crystal  space group  functional  result
KGe3AsP2  Pmc21, orthorhombic  r²SCAN+rVV10  average Bader charge of K 0.80 e; average Bader charge of Ge 0.41 e; average Bader charge of As -0.52 e; average Bader charge of P -0.76 e
Sc2RuZnC  P4/mmm  r2SCAN meta-GGA  absorptive part ε2 of the interband dielectric function averaged from 800 to 2500 nm 25